First-principles data

At the PBEsol level, a (110) film of tin (around 12 Å in thickness) shows a N(E) within ~0.2 eV of EF of 0.568 states/eV per atom.